Compound  Case  Theory  Remark  Result
formation of SiH3SiCl3 from SiHCl3 and SiH2 via gas-phase insertion  -  CCSD(T)//ωB97X-D3(BJ)  -  reaction enthalpy at 298 K -224.6 kJ/mol
fluorinated (-111) facet of m-HfO2 (θ_F = 18.3 nm⁻²)  O atom (bonded to Ru, and to Hf of the surface) of intact adsorbed RuO4, areal coverage of 0.76 per square nanometer  HSE06 ΔSCF on r2SCAN+rVV10 geometries  its lab check passed, but had no case like this; the surface is metastable, as it has a lower form; a bond of the surface opens; less sure, as electrons probably drifted into a level that the hole pulls down  core-level O 1s binding energy (from the vacuum level of the adsorbate-free surface, calibrated to one measured line) 539.15 eV; core-level O 1s binding-energy shift (relative to the substrate's own line) 1.20 eV
B1 MgO  S-on-O substitution, spin state with total moment 1 μB for defect charge +1 and 0 μB for defect charge 0  DD-r2SCAN  such values missed their lab check  vertical emission energy if radiative (electron capture at charge +1) 5.99 eV; vertical photoionization energy (electron release from charge 0) 8.16 eV; vertical emission energy if radiative (hole capture at charge 0) 0.47 eV; vertical photoionization energy (hole release from charge +1) 2.63 eV
electron-impact fragmentation of MoCl4I gas into the cation MoCl4⁺ and the atomic anion I⁻  -  ωB97M-V//ωB97X-D3(BJ)  not checked against measurements  thermochemical threshold energy at 0 K 6.39 eV
4H-SiC  complex formed by a Si vacancy defect and a F-on-C substitution, at the h site of C and the k site of Si, spin moment 1 μB in charge state 0 and 0 μB in charge state -1  HSE06 hybrid DFT  such energies were too low in their lab check  vertical emission energy if radiative (electron capture at charge 0) 0.71 eV; vertical photoionization energy (electron release from charge -1) 1.46 eV; vertical emission energy if radiative (hole capture at charge -1) 1.69 eV; vertical photoionization energy (hole release from charge 0) 2.43 eV
the reaction Ru(PF3)5(g) + 5 (CH3)2NNH2(g) → Ru(s) + 10 HCN(g) + 5 PH3(g) + 15 HF(g)  -  RPBE//rev-vdW-DF2  this method missed its lab check, putting depositions too far uphill  electronic reaction energy 19.11 eV; reaction free energy with each gas at 1 bar (200 °C) -1.32 eV; reaction free energy with each gas at 1 bar (300 °C) -4.98 eV; reaction free energy with each gas at 1 bar (400 °C) -8.64 eV
oxygen interstitial in a-InGaZnO4  site with a peroxo bridge for q = 0, linking two Ga (1.91, 2.08 Å) on one O to Zn (2.00 Å) and In (2.17 Å) on the other  HSE06 (relaxed in HSE06)  a learned potential made the glass; not checked against measurements, and a related check on crystals missed; one site in one model; includes a lasting rearrangement of the glass; a lower form of another sort isn't counted  transition level below conduction band (-1/-2) 1.62 eV; transition level above valence band (-1/-2) 0.82 eV
gas-phase silylation WH2Cp2 + SiH2Cl2 → WH(SiHCl2)Cp2 + H2  -  PW6B95-D3(BJ)//ωB97X-D3(BJ)  not checked against measurements  activation enthalpy at 298 K (from separated reactants, singlet path) 123.0 kJ/mol
isolated neutral Li–Ga diatomic system  lowest state found, head-on (180° c.m. scattering), c.m. energies  scalar-relativistic r2SCAN  not checked against measurements  distance of closest approach (at 1000 eV) 0.2687 Å; distance of closest approach (at 3000 eV) 0.1596 Å
amorphous Al2O3  reaction Al-O + H2S → Al-SH + H-O of one molecule with one Al-O bond, at one 1.82 Å bond picked as typical, with the attacked Al bonded to 5 O, and the leaving O to 3 Al at angles of 118° and 132° to the bond  r2SCAN+rVV10  a learned potential made the glass; other bonds change too; the attacked bond doesn't fully break; includes a lasting rearrangement of the glass  zero-point correction to the transition-state energy (relative to the free gas and the empty glass) 0.08 eV; zero-point correction to the reaction energy (from the free gas and the empty glass) 0.19 eV
gaseous SnMe3(SiCl3)⁻  doublet, anion of: trimethyl(trichlorosilyl)tin  ωB97X-D3(BJ)  -  Hirshfeld charge on the Sn atom 0.33 e; Hirshfeld charge on each methyl ligand -0.20 e; Hirshfeld charge on the trichlorosilyl ligand -0.73 e; Hirshfeld spin population on the Sn atom 0.24; lowest Hirshfeld spin population on one methyl ligand 0.02; highest Hirshfeld spin population on one methyl ligand 0.08
O2* → 2 O* on Cu(111)  -  rev-vdW-DF2  this method missed its lab check  activation barrier from the adsorbed reactant 0.09 eV; energy of the transition state relative to the gas-phase reactant -0.90 eV